1. SrSiV2O8 (P-3): GGA-PBEsol volume 13 Å³ per atom
2. Pb7SnS8 (P4/mmm), neutral S-on-Pb antisite (site 4 of 4), 32-atom cell, from the pure elements: BEEF-vdW (remark: doubtful: the cell's symmetry or starting geometry may have kept it from a lower structure) formation energy 4.0 eV